monoclinic ordered WSe<sub>0.5</sub>S<sub>1.5</sub> (space group Pm), V<sub>Se</sub> center | r²SCAN+rVV10 with HSE06 band edges | zero-phonon line for hole capture in charge state -1: 1.04 eV | d<sub>FC</sub> (hole capture, initial charge state -1): 0.10 eV | mean phonon energy ħω for hole capture at q = -1: 20 meV | lower bound on the electron–phonon coupling strength (Huang–Rhys S) for hole capture at defect charge -1: 4.8 | classical nonradiative hole-trapping barrier (defect charge -1 before capture): 2.28 eV | luminescence peak if a centre of charge -1 captures a hole radiatively: 0.94 eV
Ca<sub>3</sub>Zn<sub>3</sub>Te<sub>2</sub>O<sub>12</sub> garnet, Sb<sub>Te</sub> center | r²SCAN with HSE06 band edges (remark: further charges may be stable) | zero-phonon line for electron capture in charge state 0: 3.04 eV | reorganization energy for electron capture by the q = 0 defect: 1.02 eV | average phonon energy for electron capture in charge state 0: 51 meV | lower bound on the Huang–Rhys factor S for electron capture in charge state 0: 19.8 | classical barrier for electron capture by multiphonon emission at a center of charge 0: 1.00 eV | peak photon energy emitted if electron capture by the 0 charge state is radiative: 2.02 eV